Calculated properties

Crystal	Symmetry	experiment	Method	Result
BaSbO3	Fm-3m, #225	-	r2SCAN	net magnetic moment μ 0.00 μ_B/atom
Co5SiB2(001) slab	I4/mcm, #140	-	r2SCAN	WF 4.81 eV
Nb3P2	P4/m, #83	-	r2SCAN	ρ_calc 7.11 g/cm³; energy above the lowest-energy combination of other phases 47 meV per atom; cohesive energy 6.18 eV atom⁻¹; DOS at E_F 0.50 per eV per atom
half-Heusler LiMgAs	-	-	r2SCAN	incompressibility 47 GPa
Ag2SiTe3	Imm2	-	HSE06	calculated band gap 0.00 eV
beta-TeI	-	band gap = 0.78 eV (β, single crystal, thermal gap from conductivity, electrical conductivity vs temperature)	DD-r2SCANH with spin-orbit coupling	calculated band gap 1.04 eV
NiRhF6	R-3, #148	-	r2SCAN+U	net magnetic moment μ 0.38 μ_B/atom
NaSbSe2	R-3m, #166	NaSbSe2 (Fm-3m): band gap = 1.3 eV (298 K, approximate)	HSE06	calculated band gap 1.15 eV